Computed values

* supported Fe_5 cluster on a single layer of MoSe2, lowest form found, unreacted with the surface: r²SCAN+rVV10 (remark: this method missed its lab check) cluster binding energy per atom vs. separated adatoms on the surface (positive = bound) 1.01 eV, energy per atom relative to the bulk metal 2.21 eV, Eb = (E_slab + n E_atom − E_cluster/slab)/n 2.67 eV
* fluorinated monoclinic HfO2(-111), with 18.3 F per nm², reaction Hf(THF)* + 4 F* → Hf vacancy + HfF4(THF)(g) at a top Hf atom (originally bonded to 6 F; already out on the surface, 6.3 Å from its lattice site), in a rebuilt form of the surface, 1.31 nm² cell: RPBE//r²SCAN+rVV10 (remark: not checked against measurements; a state may be metastable; the surface has many rebuilt forms, and lower ones may exist; the surface is metastable, as it has a lower form) etch product desorption energy 0.36 eV
* Ta (#229), interstitial N diffusion: r²SCAN + harmonic transition-state theory (remark: this method missed its lab check on diffusivities) base-10 logarithm of the diffusivity D (m²/s) at 100 °C -26.9, base-10 logarithm of the diffusivity D (m²/s) at 400 °C -17.8, base-10 logarithm of the diffusivity D (m²/s) at 800 °C -13.7, Arrhenius activation energy Ea of diffusion at 400 °C 1.50 eV, log10 of the diffusion pre-exponential factor D0 (m²/s) at 400 °C -6.6
* hydroxylated monoclinic ZrO2(-111), with 4.5 bridging OH per nm², C atom (in C9H17N2O3Zr; bonded to 2 H, N and O) of the adsorbed product of the step O-Zr(C5H5)(NMe2)2* + O3 → O-Zr(C5H5)(NMe2)(NMeCH2-OOOH)* (earlier: ZrCp(NMe2)3 binds at O-H and loses NMe2 as HNMe2), coverage 0.75 per nm²: r²SCAN ΔSCF on r²SCAN+rVV10 geometries (remark: its lab check passed, but had no case like this; the product may have lower forms) EB(C 1s) (adsorbate-free surface E_vac = 0, calibrated to one experimental line) 291.53 eV
* β-Si3N4(0001) functionalized with NH2 at 6.0/nm² and NH at 6.0/nm², band of the antisymmetric N-H stretch of hydrogen-bonded NH2 bonded to Hf and Si (one mode per cell) at the reacting site after the step N-H* + HfCl4 → N-HfCl3* + HCl, 1.5 nm² cell: PBEsol (remark: such values missed their lab check in r2SCAN+rVV10; the product may have lower forms) harmonic vibrational frequency 3321 cm^-1
* amorphous phase of In-Ga-Zn-O with 1:4:1 cation stoichiometry, O vacancy holding one H (charge 0; as H on metal; the missing O was bonded to 1 In, 1 Ga and 1 Zn; nearest metals In at 1.9 Å, Ga at 1.9 Å, Zn at 2.3 Å, Ga at 3.5 Å and Ga at 3.7 Å): r2SCAN (remark: not checked against measurements; a learned potential made the glass; it may ionize in a larger cell; this form is never the stable one in HSE06) standard deviation of the full EPR spectrum due to In, Ga and H hyperfine splittings 582.9 mT, RMS field spread σB of the whole In, Ga and H EPR hyperfine pattern about its center of gravity (largest single-nucleus contribution excluded) 105.5 mT, normalized participation ratio of the spin density (~170-atom cell) 0.058
* Si3H8 adsorbed on a silicon-terminated NbSi2(10-12) slab precovered with 9.1 chlorine atoms per nm², 1.53 nm² cell: rev-vdW-DF2 (remark: the surface itself rearranges; an adsorbed state may be short-lived; it may split as it lands; the layer has a lower arrangement that the search missed; the search may have missed a lower arrangement of the layer; may include a further rebuilding of the surface) longest Si-H bond length in the adsorbate 1.50 Å, Si-Si bond length of the adsorbed species 2.35 Å
* reaction Ni(dmap)2(g) → Ni(s) + Hdmap(g) + CH3N(CH3)CH2C(CH3)O(g), Hdmap: 1-dimethylamino-2-propanol, dmap: 1-dimethylamino-2-propoxide: CCSD(T) with measured sublimation enthalpies ΔH(298 K) of reaction 0.69 eV
* pristine (001) facet of monoclinic-phase WO3, ordered monolayer of the phosphonic acid C6H6F9O3P (R-PO(OH)2 → RPO3H* + H*, R = 1H,1H,2H,2H-perfluorohexyl, H* on a surface anion), 3.69 molecules per nm², 2 per cell: BEEF-vdW on rev-vdW-DF2 geometries (remark: not checked against measurements; protons moved, so the layer isn't quite the equation's product) reaction energy per molecule relative to the uncoated surface and gas-phase molecules (negative = favorable) -1.91 eV
* non-crystalline In-Zn oxide of metal composition In:Zn = 2:1, In atom (neighbours O at 2.12, 2.13, 2.15 and 2.18 Å; H at 1.79 Å; nearest metal Zn at 3.09 Å; 1.79 Å from the defect) at an O vacancy holding one H (charge +1; as H on metal; the missing O was bonded to 2 In and 1 Zn; nearest metals Zn at 1.8 Å, In at 2.1 Å, In at 2.6 Å, In at 3.7 Å and Zn at 3.8 Å): r2SCAN (remark: not checked against measurements; a learned potential made the glass; includes a lasting rearrangement of the glass; without the cell's charged background, about 0.2 eV higher per unit of positive charge; with the core hole its sign may differ) In 1s XPS binding energy shift (initial-state approximation) referenced to the mean of all In sites in the defect-free film 0.38 eV, In 1s binding energy shift in the initial-state approximation, relative to the same atom without the defect 0.33 eV
* fluorine-modified bixbyite Y2O3(111) with bridging fluorine at an areal density of 3.1 atoms/nm², etch step *YF2 + HF(g) → *YF2-F + H (on 1 O) (HF splitting its H-F bond), 1.94 nm² cell: r²SCAN+rVV10 (remark: the product has a lower form) length of the new yttrium–fluorine bond in the reaction product 2.10 Å
* fragmentation of surface-bound Ir(acac)(CO) into Ir(CO) and acac adsorbates on iridium (100), acac: acetylacetonate: r²SCAN+rVV10//rev-vdW-DF2 (remark: this method puts whole depositions too far uphill) reaction energy with each species adsorbed separately -0.01 eV